{"compound": "FeCo4Ga5", "space_group": "P4/mmm", "method": "HSE06", "remark": "doubtful: it includes the strain energy of another functional's geometry", "E_f [eV per atom]": 0.00}
{"compound": "YScO3", "space_group": "Pnma", "method": "r²SCAN+D3(BJ)", "E_f [eV per atom]": -3.92}
{"compound": "Y3Ga2Sn2", "space_group": "C2/m", "method": "PET-OMat-S (machine-learned potential)", "E_f [eV per atom]": -0.69}
{"compound": "MoW3ReS9Te", "space_group": "Cm", "method": "HSE06+D3(BJ)", "E_f [eV per atom]": -0.81}
{"compound": "HfTiInN", "space_group": "P-3m1", "method": "BEEF-vdW", "remark": "doubtful: it includes the strain energy of another functional's geometry", "E_f [eV per atom]": -0.97}
{"compound": "Na3Ca3Sb2Bi", "space_group": "P-62m", "method": "HSE06", "E_f [eV per atom]": -0.84}
{"compound": "In2Al3P3As2", "space_group": "Imm2", "method": "r2SCAN", "E_f [eV per atom]": -0.55}
{"compound": "Ru3Co5", "space_group": "Pmm2", "method": "PBEsol", "E_f [eV per atom]": 0.10}